DFT results

With r2SCAN, we obtain for Ti₂AlN in R3̄m an intrinsic resistivity at 300 K of 22.3 μΩ cm. Measurements on Ti2AlN (P63/mmc) find a resistivity of 34.3 μΩ cm (300 K, residual resistivity ratio 2.8).
Calculations on Zr₅Ag in P4/mmm with r2SCAN yield an intrinsic resistivity at 300 K of 72.8 μΩ cm.